Calculated properties

Crystal; Space group; Case; Method; Theoretical bandgap energy [eV]
Pb₅S₂Se₂Te; I4mm; 20% unlike-species pairs, I4mm ordering; PBEsol; 0.35
W₃Ge₂Si₄; Cm; (100)-plane biaxial strain: +2.25%, cell clamped out of plane; LAK; 0.00